First-principles data

When a Pt₄IrSe₄(1 0 2̄) slab in P2₁/c is calculated with r2SCAN meta-GGA, the WF is 5.30 eV. Experimentally, TaAl3 (phase not stated) has a work function of 3 eV (1500 K, approximate). When the (112) surface of D022 TaAl3 in I4/mmm is calculated with r2SCAN meta-GGA, the WF is 4.36 eV. We ran r2SCAN meta-GGA on a Ta₂NbB₂(3 1 1) slab in Cmmm and found that its WF is 4.01 eV. When the (103) surface of Zr6RuOs2 in I4/mcm is calculated with r2SCAN meta-GGA, the WF is 3.88 eV. We ran r2SCAN+rVV10 on a Sr₆Ca₂YO₉(21̄1̄2) slab in P3̄1m and found that its WF is 3.00 eV. When a WPtP(2 1 0) slab in Pnma is calculated with DFT (PBEsol), the WF is 4.74 eV. When a TaNbNi₆(1 1 1) slab in P4/mmm (without spin polarization) is calculated with r2SCAN meta-GGA, the WF is 4.43 eV. When a LaNdRhIrO₆(0 1 0) slab in Cm is calculated with r2SCAN meta-GGA, the WF is 2.88 eV. We ran r2SCAN meta-GGA on a Ta₅Nb₄Ni₂₈(1 0 0) slab in P2₁/m and found that its WF is 4.69 eV. We ran r2SCAN meta-GGA on the (210) surface of B2 MgAg in Pm-3m and found that its WF is 3.88 eV. When a Tc₅BeSi₂(2 1 1) slab in I4/mcm is calculated with r2SCAN meta-GGA, the WF is 4.67 eV. We ran r2SCAN meta-GGA on a PaNi₃(101̄2) slab in P6₃/mmc (without spin polarization) and found that its WF is 4.11 eV. When a Ta₄PtP(1 0 0) slab in P4/mcc is calculated with r2SCAN meta-GGA, the WF is 4.14 eV. When a MnCr₂O₆(1 0 1) slab in P4₂/mnm is calculated with r2SCAN meta-GGA, the WF is 6.73 eV. When the (101) surface of Co4Pt in I4/m is calculated with r2SCAN meta-GGA, the WF is 4.31 eV. We ran DFT (PBEsol) on a LiPtGa(0001) slab in P3̄m1 and found that its WF is 3.64 eV. When a Ti₁₀CuGa₂Sb₅(0 1 0) slab in Cm is calculated with r2SCAN+rVV10, the WF is 4.44 eV. We ran r2SCAN meta-GGA on the (10-10) surface of MgCu2Sn in P63/mmc and found that its WF is 3.82 eV. When the (131) surface of Cu2Au in Cmmm is calculated with r2SCAN meta-GGA, the WF is 4.92 eV. We ran DFT (PBEsol) on the (112) surface of ThNiCuSi2 in I-4m2 (no spin) and found that its WF is 4.19 eV. When the (0001) surface of Li2In3Sn3 in R-3m is calculated with r2SCAN meta-GGA, the WF is 3.55 eV. When the (10-11) surface of ReB2-type WB2 in P63/mmc is calculated with r2SCAN meta-GGA, the WF is 4.72 eV. When the (331) surface of C15 LaMg2 in Fd-3m is calculated with r2SCAN meta-GGA, the WF is 3.16 eV. We ran r2SCAN meta-GGA on a Nb₃SiO₆F₆(1 0 0) slab in Im3̄m and found that its WF is 5.17 eV.